Computed values

Crystal; Space group; Case; Theory; Remark; Result
BN; F-43m; Si on B's site next to a vacancy of N, charge -1, spin 1/2, about C1 symmetry, nucleus: Si with 3 N at 1.89 to 1.97 Å and 3 B at 2.00 to 2.14 Å, part of the defect, 2.14 Å from the atom with the most spin; r²SCAN on HSE06 geometries; -; net spin on the atom (in its Voronoi cell) 0.184 electrons
diamond cubic Si; Fd-3m; gallium–gold complex (Ga_Si–Au_Si), charge -1, spin 1/2, about Cs symmetry, nucleus: Si with 3 Si at 2.34 to 2.37 Å and 1 Ga at 2.39 Å, 4.49 Å from the atom with the most spin, mean of 2 alike; DFT-HSE06; -; "net spin on the atom (in its Voronoi cell) 0.019 electrons; net s spin on the atom (in its PAW sphere) 0.002 electrons; net p spin on the atom (in its PAW sphere) 0.008 electrons"
rutile (TiO2); -; vanadium dopant on a titanium site, charge 0, spin 1/2, about C2v symmetry, nucleus: V with 6 O at 1.73 to 2.16 Å, part of the defect and with the most spin; PBEsol on HSE06 geometries; its structure isn't quite that of the measured centre; net spin on the atom (in its Voronoi cell) 0.837 electrons
zinc-blende GaAs; -; platinum dopant on a gallium site, charge -2, spin 1/2, about Cs symmetry, nucleus: Pt with 4 As at 2.41 to 2.42 Å, part of the defect and with the most spin; r²SCAN on HSE06 geometries; -; net spin on the atom (in its Voronoi cell) 0.396 electrons
monoclinic HfO2; P21/c; silver dopant on a hafnium site, charge 0, spin 1/2, about C1 symmetry, nucleus: Hf with 7 O at 2.04 to 2.26 Å, 2.1 Å from the atom with the most spin; DD-PBE0 on HSE06 geometries; -; net spin on the atom (in its Voronoi cell) -0.007 electrons
tetragonal ZrSiO4; I41/amd; hydrogen–vacancy complex (H_i–v_O), charge -2, spin 1/2, about C1 symmetry, nucleus: O with 1 Si at 1.72 Å and 2 Zr at 2.11 to 2.23 Å, 3.81 Å from the atom with the most spin; r²SCAN on HSE06 geometries; -; net spin on the atom (in its Voronoi cell) 0.015 electrons
alpha-quartz SiO2; P3221; zirconium–hafnium complex (Zr_Si–Hf_Si), charge -1, spin 1/2, about C1 symmetry, nucleus: Si with 4 O at 1.58 to 1.63 Å, 5.16 Å from the atom with the most spin; DD-PBE0 on HSE06 geometries; a lower, rearranged state exists; net spin on the atom (in its Voronoi cell) 0.004 electrons
diamond-cubic Ge; Fd-3m; vacancy–phosphorus complex (v_Ge–P_Ge), at the measured lattice, charge -2, spin 1/2, about Cs symmetry, nucleus: P with 3 Ge at 2.38 Å, part of the defect, 3.62 Å from the atom with the most spin; DD-PBE0 on HSE06 geometries; "probably depends on the cell's size; sensitive to the k-mesh"; net spin on the atom (in its Voronoi cell) 0.006 electrons
wurtzite AlN; -; hydrogen–hafnium complex (H_i–Hf_Al), charge +1, spin 1/2, about Cs symmetry, nucleus: Al with 4 N at 1.88 to 1.90 Å, 3.91 Å from the atom with the most spin, mean of 2 alike; PBEsol on HSE06 geometries; this charge is never the stable one; net spin on the atom (in its Voronoi cell) 0.014 electrons
monoclinic ZrO2; P21/c; niobium–fluorine complex (Nb_Zr–F_O), charge +1, spin 1/2, on the O site with 3 Zr at a mean 2.09 Å, about C1 symmetry, nucleus: Zr with 7 O at 2.05 to 2.26 Å, 3.4 Å from the atom with the most spin; r²SCAN on HSE06 geometries; -; net spin on the atom (in its Voronoi cell) 0.004 electrons
cubic C; Fd-3m; nitrogen–beryllium complex (N_C–Be_C), charge 0, spin 1/2, about Cs symmetry, nucleus: C with 3 C at 1.50 to 1.53 Å and 1 Be at 1.64 Å, 2.7 Å from the atom with the most spin, mean of 2 alike; r²SCAN on HSE06 geometries; -; net spin on the atom (in its Voronoi cell) 0.065 electrons
zinc-blende GaP; F-43m; hydrogen–zinc complex (H_i–Zn_Ga), charge -1, spin 1/2, about Cs symmetry, nucleus: Ga with 4 P at 2.34 to 2.37 Å and 1 H at 2.54 Å, 3.85 Å from the atom with the most spin, mean of 2 alike; PBEsol on HSE06 geometries; this charge is never the stable one; net spin on the atom (in its Voronoi cell) 0.019 electrons
rutile SnO2; P42/mnm; Sc on Sn's site, charge 0, spin 1/2, about Cs symmetry, nucleus: Sn with 6 O at 2.06 to 2.08 Å, 4.8 Å from the atom with the most spin, mean of 2 alike; DFT-HSE06; -; net spin on the atom (in its Voronoi cell) 0.000 electrons
hafnon (HfSiO4); -; vacancy–silicon complex (v_O–Si_Hf), charge -1, spin 1/2, about C1 symmetry, nucleus: Hf with 7 O at 2.06 to 2.32 Å, 3.92 Å from the atom with the most spin; DFT-HSE06; -; "net spin on the atom (in its Voronoi cell) 0.012 electrons; net d spin on the atom (in its PAW sphere) 0.009 electrons"
ordered Hf0.5Zr0.5O2; Pc; hydrogen–tungsten complex (H_i–W_Hf), polar orthorhombic phase, Hf and Zr in alternate (001) planes, charge -2, spin 1/2, about C1 symmetry, nucleus: Hf with 7 O at 2.03 to 2.31 Å, 3.83 Å from the atom with the most spin; PBEsol on HSE06 geometries; -; net spin on the atom (in its Voronoi cell) 0.001 electrons
3C-SiC; -; gold dopant on a silicon site, 3C polytype, charge -1, spin 1, about C3v symmetry, nucleus: Au with 4 C at 2.11 to 2.14 Å, part of the defect and with the most spin; r²SCAN on HSE06 geometries; the ground state is unsure; net spin on the atom (in its Voronoi cell) 0.407 electrons
bixbyite Y2O3; -; tin dopant on an yttrium site, charge -2, spin 1/2, on the Y site with 6 O at a mean 2.28 Å, about C3 symmetry, nucleus: Y with 6 O at 2.25 to 2.32 Å, 5.9 Å from the atom with the most spin, mean of 3 alike; DFT-HSE06; this charge is never the stable one; "net spin on the atom (in its Voronoi cell) 0.001 electrons; net d spin on the atom (in its PAW sphere) 0.001 electrons"
monoclinic Ga2O3; -; silicon–magnesium complex (Si_Ga–Mg_Ga), charge +1, spin 1/2, on the Ga site with 4 O at a mean 1.84 Å and the Ga site with 6 O at a mean 2.00 Å, about C1 symmetry, nucleus: Mg with 6 O at 2.00 to 2.14 Å, part of the defect, 2.14 Å from the atom with the most spin; r²SCAN on HSE06 geometries; -; net spin on the atom (in its Voronoi cell) -0.004 electrons
hexagonal La2O3; P-3m1; zirconium–nitrogen complex (Zr_La–N_O), charge +1, spin 1/2, on the O site with 6 La at a mean 2.73 Å, about C1 symmetry, nucleus: La with 7 O at 2.35 to 2.79 Å, 4.85 Å from the atom with the most spin; DD-PBE0 on HSE06 geometries; this charge is never the stable one; net spin on the atom (in its Voronoi cell) 0.002 electrons
wurtzite GaN; P63mc; Li on Ga's site next to Sc on Ga's site, charge 0, spin 1, about Cs symmetry, nucleus: Sc with 4 N at 2.02 to 2.11 Å, part of the defect, 4.61 Å from the atom with the most spin; r²SCAN on HSE06 geometries; -; net spin on the atom (in its Voronoi cell) 0.011 electrons
α-Al2O3; -; zirconium–silicon complex (Zr_Al–Si_Al), charge -1, spin 1/2, about C1 symmetry, nucleus: Si with 3 O at 1.74 to 1.76 Å, part of the defect, 2.5 Å from the atom with the most spin; DFT-HSE06; this charge is never the stable one; "net spin on the atom (in its Voronoi cell) 0.015 electrons; net s spin on the atom (in its PAW sphere) -0.009 electrons; net p spin on the atom (in its PAW sphere) 0.001 electrons; net d spin on the atom (in its PAW sphere) 0.004 electrons"
beta-Si3N4; -; vacancy–hafnium complex (v_N–Hf_Si), charge -2, spin 1/2, on the N site with 3 Si at a mean 1.74 Å, about Cs symmetry, nucleus: Si with 4 N at 1.68 to 1.76 Å, 3.06 Å from the atom with the most spin; PBEsol on HSE06 geometries; -; net spin on the atom (in its Voronoi cell) 0.061 electrons